Simulation summary

Formula  Symmetry  Method  Remark  E_f [eV atom⁻¹]
hexagonal Ru2Cr  P63/mmc  PET-OMat-S (machine-learned potential)  -  0.08
rhombohedral Al4Rh3  R-3m  SevenNet-l3i5 (machine-learned potential)  -  -0.98
tetragonal ZrMgSb  I4/mmm  HSE  doubtful: it includes the strain energy of another functional's geometry  -0.60
rhombohedral GaScN2  R-3m  PET-OMat-S (machine-learned potential)  -  -0.97
HfTiGe  P-62m  GGA-PBEsol  -  -0.75
rhombohedral ScLa3O6  R3  r²SCAN-L  doubtful: the cell isn't fully relaxed  -3.60
tetragonal SnTiZr  I4/mmm  LDA  doubtful: it includes the strain energy of another functional's geometry  -0.47
orthorhombic CaSr3Ge2O8  Amm2  GGA-PBEsol  doubtful: it relaxed to a cell whose proportions differ from the given one's by over 8%  -2.57
monoclinic CuNiZr2  P21/m  HSE  doubtful: it includes the strain energy of another functional's geometry  -0.26
monoclinic Y6C2NTe3  C2/m  r²SCAN  -  -1.31
orthorhombic AlGa2NiRu2Ti2Hf  Amm2  AM05  -  -0.58
tetragonal Ga4InP5  I-4m2  GGA-PBEsol  -  -0.35
tetragonal NiRhFeMo  I-4m2  r²SCAN  doubtful: it includes the strain energy of another functional's geometry  -0.06
Ti2MoAl  P4/mmm  r²SCAN  -  -0.37
cubic Cu4IrCo3Hf4Sc4  P-43m  GGA-PBEsol  -  -0.37
tetragonal Mo5WTiTa  P42/mmc  HSE  doubtful: it includes the strain energy of another functional's geometry  -0.11